Calculated properties

When the (010) surface of In2Al2N3P [Cm, #8] (8.8 Å slab) is calculated with RPBE+D3 (remark: doubtful: it includes the strain energy of another functional's geometry), the surface energy per unit area is 1.15 J/m².